First-principles data

W2TiCr2N5 (space group P3m1), ordered P3m1 structure with 5% unlike-atom pairs | DFT (r2SCAN) (remark: doubtful: it includes the strain energy of another functional's geometry) | energy relative to the P3m1 ordering with 10% unlike pairs -14.03 meV per atom